Calculated properties

compound & symmetry & theory & net magnetic moment [μB per atom] \\
\hline
trigonal FeCo$_{3}$Ni$_{8}$ & No. 162 & r2SCAN & 1.18 \\